Q: What does PBEsol give for LaAsO₃ (space group R3m)?
A: The formation energy is -2.42 eV atom⁻¹.

Task: estimate the HSE06 result for CdRhH₆ (space group R3̄) (remark: doubtful: it includes the strain energy of another functional's geometry).
Answer: formation energy 0.26 eV atom⁻¹

Task: estimate the PBEsol result for Ta₂VW₃ (space group P4/mmm).
Answer: formation energy -0.07 eV atom⁻¹

Q: What does PET-OMat-S (machine-learned potential) give for WIrCo₂ (space group Cmcm)?
A: The formation energy is -0.21 eV atom⁻¹.

Task: estimate the r2SCAN result for δ-potassium hexafluoroaluminate (initially in the Fm-3m phase).
Answer: formation energy -3.44 eV atom⁻¹
In experiments on K3AlF6 (tetragonal, I41/a), the formation enthalpy is -3326.3 kJ/mol, or -3.4475 eV/atom (298 K).

Q: What does PBEsol give for Cu₄Sn (space group R3̄m)?
A: The formation energy is 0.28 eV atom⁻¹.

Task: estimate the rSCAN result for K₂Au₂TiSe₄ (space group C222).
Answer: formation energy -0.97 eV atom⁻¹

Task: estimate the r2SCAN result for Hf3Zr3PdSb2 (space group P-62m).
Answer: formation energy -0.67 eV atom⁻¹

Q: What does MACE-MPA-0 (machine-learned potential) give for Mn₂FePb (space group P4/mmm) (remark: doubtful: it relaxed to a cell whose proportions differ from the given one's by over 8%)?
A: The formation energy is 0.39 eV atom⁻¹.

Task: estimate the r2SCAN result for TaAu₂ (space group Immm).
Answer: formation energy -0.05 eV atom⁻¹

Q: What does r²SCAN+rVV10 give for Ti₂SiBiTe₂ (space group P4̄m2)?
A: The formation energy is -0.38 eV atom⁻¹.

Task: estimate the PBEsol result for BaOsFeO₆ (space group P3̄1m).
Answer: formation energy -1.57 eV atom⁻¹

Q: What does r2SCAN give for TaFeGa₅ (space group P4/mmm)?
A: The formation energy is -0.05 eV atom⁻¹.

Q: What does PBEsol give for TaNb2W4Cu (space group R-3m)?
A: The formation energy is 0.11 eV atom⁻¹.

Q: What does HSE06 give for Cs2AgPbBr5Cl (space group I4mm)?
A: The formation energy is -1.27 eV atom⁻¹.

Q: What does HSE06 give for In3PAs2 (space group Pm) (Pm order with 44% unlike pairs)?
A: The formation energy is -0.35 eV atom⁻¹.

Task: estimate the HSE06 result for Mg₃HfTi₂Ni₆ (space group Cmmm) (remark: doubtful: it includes the strain energy of another functional's geometry).
Answer: formation energy -0.31 eV atom⁻¹

Task: estimate the PBEsol result for CsAuS (space group Cmcm).
Answer: formation energy -0.77 eV atom⁻¹

Q: What does PBEsol give for V₃PtN (space group Pm3̄m)?
A: The formation energy is -0.90 eV atom⁻¹.

Task: estimate the AM05 result for beta-WSnO₄ (remark: doubtful: it includes the strain energy of another functional's geometry).
Answer: formation energy -1.85 eV atom⁻¹
In the lab, WSnO4 (phase not stated) shows a formation enthalpy of -1163 kJ/mol, or -2.009 eV/atom (298 K).

Task: estimate the PET-OMat-S (machine-learned potential) result for MnPd₄CuGa₂ (space group P4/mmm).
Answer: formation energy -0.47 eV atom⁻¹

Task: estimate the PBEsol result for Mo₄IrCoSi₂ (space group P4̄m2).
Answer: formation energy -0.11 eV atom⁻¹

Task: estimate the MACE-MPA-0 (machine-learned potential) result for Fe₆CoRh (space group P4̄m2).
Answer: formation energy 0.04 eV atom⁻¹

Task: estimate the optB86b-vdW result for Ti₃Se₂Te₄ (space group P6̄m2) (remark: doubtful: it includes the strain energy of another functional's geometry).
Answer: formation energy -0.71 eV atom⁻¹

Task: estimate the rVV10 result for SnMoS₂Se₂ (space group Pm).
Answer: formation energy -0.42 eV atom⁻¹

Q: What does SevenNet-0 (machine-learned potential) give for Mn₂Cu₃Ge (space group P6₃/mmc) (remark: not the ground state)?
A: The formation energy is 0.06 eV atom⁻¹.

Task: estimate the PET-OMat-S (machine-learned potential) result for ordered NiGe₁.₅Si₀.₅ (space group Aem2).
Answer: formation energy -0.20 eV atom⁻¹

Q: What does MS-PBEl give for Hg₂CdTe₃ (space group I4/mmm) (remark: doubtful: it includes the strain energy of another functional's geometry)?
A: The formation energy is -0.12 eV atom⁻¹.

Task: estimate the PBEsol result for CsErS₂ (space group R3̄m).
Answer: formation energy -1.79 eV atom⁻¹

Task: estimate the RPA@r²SCAN result for Hf₂AuAl (space group I4/mmm).
Answer: formation energy -0.36 eV atom⁻¹

Task: estimate the PBEsol result for SrHfSn₂O₆ (space group F4̄3m).
Answer: formation energy -2.38 eV atom⁻¹

Task: estimate the SevenNet-l3i5 (machine-learned potential) result for Pt₄NiCu₅ (space group C2/m).
Answer: formation energy -0.14 eV atom⁻¹